DFT results

rhombohedral lanthanum aluminium oxide, lanthanum-site gold, each chemical potential set to the energy per atom of the pure element / r²SCAN with HSE06 band edges (remark: not checked against measurements) / midgap formation energy 10.08 eV / lowest-formation-energy charge state at midgap -2 e
zincblende zinc monosulfide (F-43m, no. 216), sulfur-site germanium, each chemical potential set to the energy per atom of the pure element / r²SCAN with HSE06 band edges (remark: not checked against measurements) / midgap formation energy 4.56 eV / lowest-formation-energy charge state at midgap 0.00 e
wurtzite CdS (P63mc), Ir on Cd's site, with the pure elements as reservoirs / rev-vdW-DF2 with HSE06 band edges (remark: not checked against measurements) / midgap formation energy 3.44 eV / lowest-formation-energy charge state at midgap 1 e
ZnMgO2 (Pmc2_1, no. 26), zinc-site manganese, chemically ordered alloy, elemental reservoirs (Δμi = 0 for all species) / HSE06 (remark: a hybrid suits this metal reservoir poorly; not checked against measurements) / midgap formation energy -1.11 eV / lowest-formation-energy charge state at midgap 0.00 e / formation energy at the VBM for charge state +2 -3.16 eV / formation energy at the VBM for charge state +1 -2.73 eV / formation energy at the VBM for charge state 0 -1.11 eV
Zn3MgSe4 (P-43m, no. 215), zinc-site palladium, chemically ordered alloy, elemental reservoirs (Δμi = 0 for all species) / rev-vdW-DF2 with HSE06 band edges (remark: not checked against measurements) / midgap formation energy 2.52 eV / lowest-formation-energy charge state at midgap 0.00 e
MgZn7Se8 (F-43m), Ba on Mg's site, an ordered alloy, with the pure elements as reservoirs / r²SCAN with HSE06 band edges (remark: not converged with the cell's size; not checked against measurements) / midgap formation energy 0.68 eV / lowest-formation-energy charge state at midgap 0.00 e
ZnMgSe2 (P-4m2, no. 115), magnesium-site germanium, chemically ordered alloy, elemental reservoirs (Δμi = 0 for all species) / HSE06 (remark: not checked against measurements) / midgap formation energy 3.33 eV / lowest-formation-energy charge state at midgap 1 e / formation energy at the VBM for charge state +2 0.45 eV / formation energy at the VBM for charge state +1 1.86 eV / formation energy at the VBM for charge state 0 3.47 eV
AlGa3P4 (P-43m, no. 215), aluminum-site gadolinium, chemically ordered alloy, elemental reservoirs (Δμi = 0 for all species) / HSE06 (remark: the guest's 4f shell is frozen; not checked against measurements) / midgap formation energy 0.53 eV / lowest-formation-energy charge state at midgap 0.00 e / formation energy at the VBM for charge state 0 0.53 eV
silicon carbodiimide nitride (Si2CN4) (Aea2, no. 41), silicon-site rhodium, each chemical potential set to the energy per atom of the pure element / r²SCAN with HSE06 band edges (remark: not checked against measurements) / midgap formation energy 6.42 eV / lowest-formation-energy charge state at midgap -1 e
ferroelectric lithium metaniobate (R3c, no. 161), niobium-site scandium, each chemical potential set to the energy per atom of the pure element / rev-vdW-DF2 with HSE06 band edges (remark: not checked against measurements) / midgap formation energy 0.72 eV / lowest-formation-energy charge state at midgap -2 e